Calculated properties

Calculations on a neutral O vacancy defect in KBaPdTaO$_{6}$ (Pnnm, #58) (O-rich regime) with r²SCAN+rVV10 yield an E$_{form}$ of 2.2 eV.